LDA on r2SCAN+rVV10 geometries gives an unsupported w-AlN(10-10) film (P6_3mc, 6 cation layers) (bare 3×2 supercell of 92 Å² with 1 Lu substituting for Al, dopants in cation layer 2 from the surface) (remark: the same calculation in r2SCAN+rVV10 missed its lab check) a segregation energy from the film's middle (negative if favorable) of -0.219 eV per Lu.

r2SCAN+rVV10 gives a free-standing (110) film of 6 cation layers cut from rutile (P42/mnm) TiO2 (2×1 cell, bare, doped with 2 Lu for Ti and 1 O vacancy per 38 Å² cell, dopants in the second cation layer) (remark: this method missed its lab check) a segregation energy from the film's middle (negative if favorable) of -0.387 eV per Lu.